Task: estimate the SCAN result for CsGeBr$_2$Cl [Cm] (remark: doubtful: it includes the strain energy of another functional's geometry).
Answer: formation enthalpy -1.43 eV atom⁻¹

Task: estimate the DFT-PBE result for ordered KBa$_{1.5}$Ca$_{1.5}$ [R3m].
Answer: formation enthalpy 0.13 eV atom⁻¹

Task: estimate the PET-OMat-S (machine-learned potential) result for CoMoSi [F-43m].
Answer: formation enthalpy -0.20 eV atom⁻¹

Task: estimate the PET-OMat-S+D3(BJ) (machine-learned potential) result for In3Ga3Se4Te2 [Cm].
Answer: formation enthalpy -0.43 eV atom⁻¹

Q: What does DFT-PBE give for ilmenite BiNaO$_3$?
A: The formation enthalpy is -1.18 eV atom⁻¹.

Task: estimate the DFT (LDA) result for BiMn$_2$SbSe$_4$I$_2$ [Cm].
Answer: formation enthalpy -0.43 eV atom⁻¹

Task: estimate the DFT-PBE result for YRe2SiC [Cmcm].
Answer: formation enthalpy -0.48 eV atom⁻¹

Q: What does SevenNet-0+D3(BJ) (machine-learned potential) give for a 2D sheet of ordered Mg$_{0.5}$Zn$_{0.5}$Cl$_2$ [C2/m] (thickness 1 layer)?
A: The formation enthalpy is -1.61 eV atom⁻¹.

Q: What does WC give for a 2D sheet of Pb$_4$SSe$_2$Te [Cm] (thickness 1 layer) (remark: doubtful: it includes the strain energy of another functional's geometry)?
A: The formation enthalpy is -0.37 eV atom⁻¹.

Task: estimate the PET-OMat-S (machine-learned potential) result for Hg₈SSeTe₆ [Amm2, #38].
Answer: formation enthalpy -0.15 eV atom⁻¹

Q: What does DFT-PBE give for AuNa$_3$ [Fm-3m]?
A: The formation enthalpy is -0.19 eV atom⁻¹.

Q: What does DFT-PBE give for Nb$_2$ZrHfO$_8$ [I-42m] (remark: doubtful: it includes the strain energy of another functional's geometry)?
A: The formation enthalpy is -2.87 eV atom⁻¹.

Q: What does DFT-r2SCAN give for a 2D sheet of ScGeBiTe$_4$ [R3m] (thickness 1 layer) (remark: doubtful: it includes the strain energy of another functional's geometry)?
A: The formation enthalpy is -0.57 eV atom⁻¹.

Q: What does r2SCAN+rVV10 give for a sheet of HfZr2SnSe8 [C2/m] (1 layer)?
A: The formation enthalpy is -1.19 eV atom⁻¹.

Q: What does PET-OMAD-S (machine-learned potential) give for Ru3Ga [P63/mmc]?
A: The formation enthalpy is 0.05 eV atom⁻¹.

Task: estimate the DFT (LDA) result for In$_3$NPAs [P3m1] (remark: doubtful: it includes the strain energy of another functional's geometry).
Answer: formation enthalpy -0.02 eV atom⁻¹

Task: estimate the DFT-PBE result for Ta$_2$HfO$_6$ [P-3m1] (remark: doubtful: it includes the strain energy of another functional's geometry).
Answer: formation enthalpy -2.76 eV atom⁻¹

Task: estimate the DFT-PBE result for InLa$_2$Sr [Fm-3m].
Answer: formation enthalpy -0.12 eV atom⁻¹

Task: estimate the MACE-MPA-0 (machine-learned potential) result for Ti$_2$ZrN$_3$ [I4/mmm].
Answer: formation enthalpy -1.71 eV atom⁻¹

Q: What does MACE-MPA-0 (machine-learned potential) give for Al2B2SbP3 [Fmm2]?
A: The formation enthalpy is -0.12 eV atom⁻¹.

Q: What does DFT-r2SCAN give for PtSc$_2$Li [Fm-3m]?
A: The formation enthalpy is -0.81 eV atom⁻¹.

Task: estimate the DFT-r2SCAN result for Pt$_3$Cu$_2$Ca [Cmmm].
Answer: formation enthalpy -0.51 eV atom⁻¹

Q: What does PET-MAD-S 1.6 (machine-learned potential) give for a 2D sheet of MoTiS$_4$ [Cm] (thickness 1 layer) (remark: doubtful: it includes the strain energy of another functional's geometry)?
A: The formation enthalpy is -1.12 eV atom⁻¹.

Task: estimate the DFT (LDA) result for a 2D sheet of ordered HfS$_{1.5}$Se$_{0.5}$ [Cm] (thickness 1 layer) (remark: doubtful: it includes the strain energy of another functional's geometry).
Answer: formation enthalpy -1.62 eV atom⁻¹